The Al impurity on the (111) surface of cubic Co (Fm-3m) (unreconstructed, with the B step (close-packed, with a triangular microfacet), on the vicinal (332) surface with terraces 11.3 Å wide, one Al per 7.3 Å of step, with Al in place of a top-layer Co atom at the step's foot) was studied in RPBE on rescaled PBEsol geometries, where its Al site moment, m(Al) equals 0.1 μ_B.